DFT results

With WC, we obtain for Cs₂AgAuTiS₄ (C222) (P = 1 GPa) an atomic volume of 25.9 Å³/atom.